GGA-PBEsol run on cubic As1 Co1 Ni1 (space group F-43m) finished: lowest optical phonon at the zone centre (negative if imaginary) = 242.6 cm⁻¹
GGA-PBEsol run on orthorhombic As3 Pd2 Sr3 (space group Cmcm) finished: lowest optical phonon at the zone centre (negative if imaginary) = 45.20 cm⁻¹
PET-MAD-S 1.6+D3(BJ) (machine-learned potential) run on tetragonal N5 Sc4 Y1 (space group I4/m) finished: lowest optical phonon at the zone centre (negative if imaginary) = 211.7 cm⁻¹
LDA run on rhombohedral Ag6 Al1 (space group R-3) finished: lowest optical phonon at the zone centre (negative if imaginary) = 89.44 cm⁻¹
PET-OMat-S (machine-learned potential) run on tetragonal In2 S4 Te1 (space group I4/m) finished: lowest optical phonon at the zone centre (negative if imaginary) = 60.94 cm⁻¹
MACE-MPA-0+D3(BJ) (machine-learned potential) run on Bi2S2Se (space group R-3m) finished: lowest optical phonon at the zone centre (negative if imaginary) = 44.42 cm⁻¹
MACE-MPA-0 (machine-learned potential) run on hexagonal As1 La2 Sb1 (space group P6₃/mmc) finished: lowest optical phonon at the zone centre (negative if imaginary) = 47.57 cm⁻¹
PET-OMat-S (machine-learned potential) run on tetragonal Fe5 Ga1 V4 (space group P4/mmm) finished: lowest optical phonon at the zone centre (negative if imaginary) = 73.77 cm⁻¹
GGA-PBEsol run on Cs4PtO4 (space group C2/m) finished: lowest optical phonon at the zone centre (negative if imaginary) = 53.64 cm⁻¹
PET-OMat-S (machine-learned potential) run on trigonal Cr1 F6 Mg1 (space group P312) finished: lowest optical phonon at the zone centre (negative if imaginary) = 140.5 cm⁻¹
r²SCAN run on tetragonal Mn2 Nb1 V1 (space group P4/mmm) finished: lowest optical phonon at the zone centre (negative if imaginary) = 149.1 cm⁻¹
GGA-PBEsol run on tetragonal Ag1 La1 O1 Se1 (space group P4/nmm) finished: lowest optical phonon at the zone centre (negative if imaginary) = 46.62 cm⁻¹
SevenNet-l3i5 (machine-learned potential) run on MgLaNi2As2 (space group P-3m1) finished: lowest optical phonon at the zone centre (negative if imaginary) = 88.99 cm⁻¹
PET-OMat-S (machine-learned potential) run on GaAl3PSb3 (space group R3m) finished: lowest optical phonon at the zone centre (negative if imaginary) = 41.25 cm⁻¹
GGA-PBEsol run on tetragonal B2 Mo2 V1 (space group P4/mbm) finished: lowest optical phonon at the zone centre (negative if imaginary) = 144.1 cm⁻¹
MACE-MPA-0 (machine-learned potential) run on orthorhombic Ge2 La3 Ni3 (space group Cmcm) finished: lowest optical phonon at the zone centre (negative if imaginary) = 25.54 cm⁻¹